Simulation summary

formula & case & method & remark & equilibrium charge state for any Fermi level position in the Si gap [e] \\
\hline
oxygen vacancy (V_O) in the vicinity of the Al2O3/Si(001) interface & 0.2 Å into the amorphous Al2O3 from interface 1, the upper (001) face of Si against Al2O3 & HISS & one site in one model; shallow levels aren't counted & 0.00 \\
regular Si-Si bond site with sulfur added near the interface between SiO2 and a (001)-oriented Si substrate (model 3) & 1.6 angstroms inside the silicon from interface 1 & HSE06 & one site in one model; shallow levels aren't counted & 0.00 \\
Si dangling bond (backed by two Si and one O) with added OH near the interface of HfO2/SiO2 on Si(001) & distance from interface 1 0.6 Å, within Si, upper (001) face adjoining SiO2 & HSE06 & one site in one model; shallow levels aren't counted; a lower structure may be missing & 0.00 \\
twofold-coordinated N with a dangling bond (bonded to two Si) near the Si3N4/Si(111) interface & z = 3.1 Å into amorphous Si3N4, with z = 0 at interface 2 & HSE06 & one site in one model; shallow levels aren't counted & -1 \\
interstitial H near the HfO2/Si(001) interface & 2.2 Å into the amorphous HfO2 from interface 1, the upper (001) face of Si against HfO2, bonded to 1 O at charge +1, bonded to 1 Hf + 1 Si at charge -1 & HSE06 & one site in one model; shallow levels aren't counted & 1 \\
N dangling bond (backed by two Si) with S in place of the N near the interface of Si4O5N2 on Si(001) & z = 3.7 Å into amorphous Si4O5N2, with z = 0 at interface 2 & HSE06 & one site in one model; shallow levels aren't counted & 0.00 \\
N DB (two Si backbonds) + H near the Si2N2O/Si(001) interface & z = 3.2 Å into amorphous Si2N2O, with z = 0 at interface 2 & HSE06 & one site in one model; shallow levels aren't counted; a lower structure may be missing & 0.00 \\
interstitial O near the interfaces of the ZrO2/SiO2/Si(001) structure & 3.2 Å into the amorphous ZrO2 from interface 3, the second interface of SiO2 with ZrO2, bonded to 3 Zr at charge -2 & TASK & one site in one model; shallow levels aren't counted & -2 \\